Simulation summary

Cs2PtClF5 (I4mm) by PET-MAD-S 1.6 (machine-learned potential) (remark: doubtful: the cell and its end members may not have kept one structure) -> alloy formation enthalpy from the Fm-3m parent compounds Cs2PtF6 and Cs2PtCl6 22.11 meV atom⁻¹